Calculated properties

BLYP run on ZrSnSiGeO8 (I-4m2, no. 119) finished: formation energy = -2.32 eV per atom
r2SCAN run on TiNbAlC (P-3m1, no. 164), substitutional W on the Ti site, 1 out of 8 finished: lattice constant a = 3.076 Å, lattice constant c = 13.79 Å, mean distance from the doped site to its 3 nearest neighbours = 2.103 Å, change in volume per atom = -0.683 %